First-principles data

Calculations on LaBi2O4Br [P4/mmm] with r2SCAN yield a volume per atom of 18.6 A^3/atom.